Calculated properties

crystal	case	theory	remark	result
amorphous Ta2O5 with 4.7 OH/nm²	reaction O-H* + MoO2Cl2 → O-MoO2Cl* + HCl at a full inhibitor layer of (dimethylamino)trimethylsilane (bound by SiMe3(NMe2) + H* → SiC3H9* + C2H7N; 3.9 per nm²), slab cell with a surface area of 1.27 nm²	optB88-vdW//r2SCAN+rVV10	not checked against measurements; one patch of a glass that a learned potential made; the slab has a lower form	reaction energy from the separated reactants to the separated products 1.15 eV
aqueous Si-Si bond oxidation reaction Si(OH)3-SiH3 + HOCl (cluster model of silicon)	one-step oxidation pathway at c_etchant = 1 M, model with 3 additional explicit H₂O	LC-ωPBE-D3(BJ)/SMD//B3LYP-D4	this method missed its lab check	ΔGRC relative to isolated reactants (T = 25 °C) 21.6 kJ/mol; Gibbs energy of the transition state relative to the separated reactants (2 Si-O bonds form, Si-Si breaks, O-Cl breaks and 3 H transfers, 25 °C) 78.5 kJ/mol; ΔGPC relative to isolated reactants (T = 25 °C) -459.8 kJ/mol
Mg atom dissolved interstitially in amorphous In2O3	+2 charge state, average over supercells	PBEsol on r2SCAN geometries	not checked against measurements; a learned potential made the glass	ΔE‡ for 10 Å migration from the lowest-energy site 1.84 eV
clean Co(0001)	surface Co atom (bonded to 9 Co, and to Cl of the adsorbate; 0.1 Å above the adsorbate-free surface's top heavy atom; one of 6 alike) beside reacted AlCl3 (split into AlCl (on Co) and 2 × Cl (on Co)), adsorbed at a surface density of 1.19 × 10¹⁴ per cm²	r2SCAN ΔSCF on r2SCAN+rVV10 geometries	its lab check passed, but had no case like this; other products may be lower; about the mean of a spin-split line	binding energy offset of the cobalt 2p3/2 photoemission peak from the substrate's own peak -0.09 eV; initial-state contribution to the Co 2p3/2 core-level shift relative to the substrate peak -0.12 eV; relaxation contribution to the Co 2p3/2 chemical shift with respect to the substrate peak 0.03 eV